Computed values

Crystal  Space group  Case  Functional  Remark  Result
Ga$_{4}$AlN$_{5}$  R-3m  -  optB88-vdW  -  electron effective mass 0.25 m_e
SnSi$_{3}$O$_{8}$  C2  uniaxial [010] strain of +1.5%  PBEsol  -  lattice constant a 7.214 angstrom; lattice parameter b 7.283 angstrom; lattice constant c 7.236 angstrom; ρ 2.891 g/cm³; mean NN distance 1.651 angstrom; min. O–1NN distance 1.618 angstrom
LiAgTa$_{2}$O$_{6}$  R3  -  PBE  -  volume per atom 11.8 Å^3/atom
Ti$_{2}$NbTa$_{2}$C$_{5}$  R3m  -1% (0001) biaxial strain  PET-MAD-S 1.6 (machine-learned potential)  -  strain energy E$_{s}$ 3.064 meV/atom; average in-plane stress (tensile positive) -4.559 GPa
ScInN$_{2}$  C2/m  -1.6% (001) biaxial strain  PBEsol  -  harmonic mean of the directional hole effective masses 0.751 m_e; strain energy E$_{s}$ 8.366 meV/atom; average in-plane stress (tensile positive) -6.967 GPa
InB$_{2}$Sb$_{3}$  Fmm2  -  MACE-MPA-0 (machine-learned potential)  doubtful: it includes the strain energy of another functional's geometry  ΔE$_{f}$ 0.76 eV per atom
NbWSe$_{4}$  P-6m2  -1.2% (0001) biaxial strain  GFN1-xTB (tight binding)  -  lowest ω$_{opt}$(Γ) (< 0 if imaginary) 13.22 cm⁻¹
ZnIn$_{2}$Se$_{4}$ (zinc indium selenide)  Aem2  -  PET-OMAD-S+D3(BJ) (machine-learned potential)  -  v$_{t}$ (polycrystal) 1.925 km/s; Θ$_{D}$ (elastic) 217.9 K
CrFeCoSi  F-43m  under an applied pressure of 20 GPa  r²SCAN  doubtful  density of states N(E) averaged over approximately E$_{F}$ ± 0.2 eV 0.481 states/eV per atom; average band velocity magnitude at E$_{F}$ 2.381 10⁵ m/s; electron spin polarization in an energy window around E$_{F}$ 86.09 %; largest single-site spin moment (m$_{max}$) 2.671 μB
Li$_{2}$PdO$_{2}$  Immm  uniaxial [010] strain of -1.5%  r²SCAN+rVV10  -  calculated VBM–CBM gap 1.57 eV
PbCd$_{2}$S$_{3}$  Cc  ordered, space group Cc  PBEsol  -  electron effective mass 0.77 m_e
HfZrS$_{2}$TeSe  Pm  -  CHGNet 0.3.0+D3(BJ) (machine-learned potential)  -  volume per atom 24.3 Å^3/atom